Calculated properties

Crystal & Symmetry & System & Functional & Remark & Result \\
\hline
otherwise clean mixed-dimer GaP(001)-(2×4) surface & - & reaction H* + H* → H2(g) (recombinative desorption) at the two atoms of one dimer (Ga-H and P-H), lateral cell area of 2.36 nm² & ωB97M-V//r²SCAN+rVV10 & not checked against measurements; the surface rearranged as it relaxed & reaction energy including product desorption 0.62 eV; ΔE$_{rxn}$ (adsorbed products, before desorption) 0.54 eV; product desorption energy 0.09 eV \\
a-GaZnO (Ga:Zn = 1:2) & - & Ga atom (bonded to 5 O; 3.46 Å from the defect) at interstitial H (charge -1; as a hydroxyl; nearest metals Ga at 2.3 Å, Zn at 2.4 Å, Ga at 2.7 Å, Ga at 2.8 Å and Zn at 2.9 Å) & DFT-r2SCAN & such values missed their lab check; a learned potential made the glass; metals trap two of the electrons, and in HSE06 such forms are almost never as stable as charge +1 & C_Q(⁷¹Ga) -9.7 MHz; quadrupole asymmetry parameter η 0.66 \\
gas-phase dissociation Hf(NEtMe)4⁺ → Hf(NEtMe)3 + NEtMe⁺ (rearranged) & - & - & ωB97M-V//ωB97X-D3(BJ) & not checked against measurements & reaction energy for dissociation at 0 K 2.50 eV \\
CCHC(CC)CHCHCC on Ru(0001) & - & - & r²SCAN+rVV10//rev-vdW-DF2 & the same calculation in rev-vdW-DF2 missed its lab check & ΔE$_{form}$ (ref. CH$_{4}$(g) and H$_{2}$(g)) 10.95 eV \\
O-vacancy defect in an a-In-Ga-O film composition of In:Ga = 2:1 (atomic) & - & 180-atom model no. 2, E$_{F}$ = E$_{CBM}$, chemical potential from ½O$_{2}$ & DD-PBE0 & a learned potential made the glass; not checked against measurements & E$_{form}$ (q = +2, most stable site) 2.34 eV; E$_{form}$ (q = 0, most stable site) 2.70 eV \\
bare W(110) & - & C atom (bonded to H, C and S, and to W of the surface; one of 2 alike) of intact adsorbed thiophene, coverage 0.88 per nm² & PBEsol ΔSCF on r²SCAN+rVV10 geometries & its lab check passed, but had no case like this; at best metastable, as a reacted form is lower & binding energy of the C 1s photoemission line (zero at the Fermi level, calibrated using one measured line) 284.26 eV \\
4H-SiC & P6$_{3}$mc, #186 & fluorine substituting for carbon, C k-site, spin moment 0 μB at q = +3, 1 μB at q = +2, not the ground-state structure at q = +3 but a metastable one & DFT-r2SCAN & one charge is never the lowest (negative U); such energies were too low in their lab check & vertical emission energy for radiative electron capture at charge state +3 1.50 eV; vertical photoionisation energy for electron release from charge state +2 2.56 eV; vertical emission energy for recombination of a valence band hole with the defect in charge state +2 0.05 eV; vertical hole photoionization energy of the defect in charge state +3 1.11 eV \\
fluorite-type CoSi$_{2}$ & Fm$\bar{3}$m, #225 & tantalum substituting for cobalt & RPBE & not checked against measurements & relaxation volume 13.5 Å^3; lowest (most negative or least positive) strain derivative of the formation energy among defect orientations, (001) biaxial tension -339 meV/%; (dE_f/dε_∥)_max over orientations, (001) biaxial strain, tension positive 8 meV/%; minimum ∂E$_{form}$/∂ε over orientations, uniaxial tension along [100] with lateral relaxation -104 meV/%; strain derivative of the defect formation energy for uniaxial stress along [100] (tensile strain positive), maximum over defect orientations 109 meV/% \\
Sn on P's site in free-standing monolayer phosphorene & - & - & DFT-HSE06 & such sites, shapes and spins missed their lab check & N_↑ − N_↓ (q = -1) 0.0 μ_B; shortest Sn–P bond length, charge state -1 2.60 Å; net Bader charge of Sn in the -1 charge state 0.70 e \\
a-Al$_{2}$O$_{3}$ with an OH site density of 7.2 sites/nm² & - & reaction MoF6 → MoF5* + F* at a full inhibitor layer of bis(dimethylamino)dimethylsilane (bound by SiMe2(NMe2)2 + H* → SiC4H12N* + C2H7N; 1.8 per nm²), cell footprint 1.11 nm², gas pressure set to 10 Pa & transition-state theory on optB88-vdW//r²SCAN+rVV10 & not checked against measurements; from a constrained structure, not a true saddle; in the adsorbed product the ligand only bridges to the surface; one patch of a glass that a learned potential made; other bonds change too; the slab has a lower form; the top may be a constrained point on the way into the layer; with estimated vibrations & lg(r$_{net}$ / s⁻¹) per site, competing pathways excluded, T = 250 °C 3.1; lg(r$_{net}$ / s⁻¹) per site, competing pathways excluded, T = 400 °C 2.5; lg(r$_{net}$ / s⁻¹) per site, competing pathways excluded, T = 550 °C 0.2 \\
(10$\bar{1}$0) surface of GaN with one NH$_{2}$ group on each outermost gallium atom and one hydrogen atom on each outermost nitrogen atom & - & reaction N-GaMe2* + NH2 → N-GaMe(CH2)* + NH3 (hydrogen abstraction by a radical; following N-H* + GaMe3 → N-GaMe2* + CH4; the grafted Ga is bonded to one N and one NH2 of the surface), lateral cell size 0.99 nm² & r²SCAN+rVV10 & not checked against measurements; no other adsorption site was searched & reactant adsorption energy (negative if bound) -0.23 eV \\
Cs–Tl pair (neutral atoms, isolated) & - & lowest state found, V(r)/(Z_1Z_2e²/4πε_0r) & scalar-relativistic r²SCAN & not checked against measurements & screening function Φ(R = 0.4 Å) 0.0582; screening function Φ(R = 0.45 Å) 0.0460; screening function Φ(R = 0.5 Å) 0.0371; screening function Φ(R = 0.6 Å) 0.0250; screening function Φ(R = 0.7 Å) 0.0170; screening function Φ(R = 0.8 Å) 0.0119 \\